the gas-phase dissociative electron attachment e⁻ + SnMe3(NMe2) → SnMe2(NMe2)⁻ + CH3 was studied in ωB97M-V//ωB97X-D3(BJ) (remark: not checked against measurements), where its thermochemical threshold at 0 K equals 1.12 eV.

The etch step (*Si)2SiF2 + F2(g) → (*Si)SiF3 + *SiF (F2 breaking the Si-Si back bond; once the site has reacted with 1 HF) on Si(111) with one H on each top Si atom (1.15 nm² surface cell) was studied in ωB97M-V//r2SCAN+rVV10 (remark: not checked against measurements; a ligand bridges two atoms, which the equation doesn't show; other bonds change too), where its reaction energy with the separated reactants as the zero of energy equals -6.11 eV.

Within RPBE//rev-vdW-DF2, SiH4 adsorbed on Si-terminated IrSi(011) (axes b < a < c) (remark: the same calculation in rev-vdW-DF2 missed its lab check; some starts fell apart, so it may be short-lived) is found to have an adsorption energy (negative values indicate binding) of 0.14 eV.

Within RPBE//rev-vdW-DF2, the reaction CH3CH(CH3)CH3* → CH3C(CH3)CH3* + H* on Mo/N-terminated β-Mo2N(001) (remark: not checked against measurements) is found to have a ΔE_rxn (species adsorbed separately) of 0.46 eV.

The reaction Ru(chd)(CO)3 → Ru(chd)(CO)2* + CO* (Ru(chd)(CO)3 = tricarbonyl(1,3-cyclohexadiene)ruthenium) at a full inhibitor layer of (dimethylamino)trimethylsilane (bound by SiMe3(NMe2) → SiC5H14N* + ½ H2; 1.9 per nm²) on bare Ru(0001) slab (1.57 nm² supercell) was studied in r2SCAN+rVV10 (remark: not checked against measurements; the inhibitors move aside, over an unknown barrier; the top may be a constrained point on the way into the layer), where its transition-state energy relative to the separated reactants equals -0.50 eV and its inhibitor-induced shift in transition-state energy (inhibited minus uninhibited surface, each at its best site) equals 3.56 eV.

Within scalar-relativistic CCSD(T), an isolated pair of neutral N and Ge atoms (lowest electronic state found, relative to the separate atoms) (remark: not checked against measurements) is found to have a two-body interaction energy at 1.5 Å separation of -2.774 eV.

Within PBE0-D3(BJ)//ωB97X-D3(BJ), the product complex of the gas-phase ligand exchange Rh(CH2CHCH2)3 + AlCl3 → Rh(CH2CHCH2)2Cl + Al(CH2CHCH2)Cl2 (singlet) (remark: not checked against measurements) is found to have an enthalpy relative to the separated reactants at 298 K of -98.5 kJ mol⁻¹.

Within DD-r2SCAN, a missing oxygen atom (v_O) in cassiterite (O2Sn) (lowest-energy configuration for each charge state) (remark: not checked against measurements) is found to have a transition level ε(+/2+) measured from the VBM of 2.99 eV, a pressure coefficient of the (+2/+1) charge transition level with respect to the valence band edge of -2 meV/GPa and a shift per unit pressure of the (+2/+1) trap depth measured from the conduction band edge, EC − ET of 56 meV/GPa.